When Cu2Ga2TeS3 in C2 is calculated with DFT-r2SCAN, the volume is 20.6 Å³/atom.
We ran DFT-r2SCAN on ScFe6Sn6 in P6/mmm and found that its mean phonon frequency (Sc) is 170 cm-1, its mean phonon frequency (Fe) is 187 cm-1 and its mean phonon frequency (Sn) is 131 cm-1.